## Hf₂ZrS₂Se₄, sheet, +1.5% uniaxial strain in its plane, at right angles to a shortest lattice vector
r2SCAN meta-GGA results
transverse strain in the plane: -0.294 %

## Bi2Br3I3, sheet, +2.4% uniaxial strain in its plane, at right angles to a shortest lattice vector
DFT (PBE) results
transverse strain in the plane: -0.936 %

## MoReSe4, sheet, -1.6% uniaxial strain in its plane, at right angles to a shortest lattice vector
DFT (PBE) results
transverse strain in the plane: 0.371 %

## MnI₂, sheet, +2% uniaxial strain along a shortest lattice vector
DFT (PBEsol) results
transverse strain in the plane: -0.593 %

## ordered Hf₀.₅Zr₀.₅S₂, sheet, +2% uniaxial strain in its plane, at right angles to a shortest lattice vector
DFT (PBE) results
transverse strain in the plane: -0.341 %

## ordered Bi₂Se₀.₅Te₂.₅, sheet, +3.6% uniaxial strain in its plane, at right angles to a shortest lattice vector
DFT (PBEsol) results
transverse strain in the plane: -0.767 %

## As₄P₃Br₃, sheet, -1.2% uniaxial strain along a shortest lattice vector
DFT (PBE) results
transverse strain in the plane: 0.180 %

## WReS₄, sheet, +2% uniaxial strain in its plane, at right angles to a shortest lattice vector
DFT-LDA results
transverse strain in the plane: -0.387 %

## CuSnO₂, sheet, +1% uniaxial strain along a shortest lattice vector
DFT (PBEsol) results
remark: doubtful
transverse strain in the plane: -0.480 %

## W₂MoS₃Se₃, sheet, -1.2% uniaxial strain in its plane, at right angles to a shortest lattice vector
DFT (PBEsol) results
transverse strain in the plane: 0.242 %

## LiCuBr₂, sheet, -0.5% uniaxial strain in its plane, at right angles to a shortest lattice vector
DFT (PBE) results
remark: doubtful
transverse strain in the plane: 0.031 %

## ordered W₀.₅Mo₀.₅Se₂, sheet, +2.4% uniaxial strain in its plane, at right angles to a shortest lattice vector
DFT (PBEsol) results
transverse strain in the plane: -0.422 %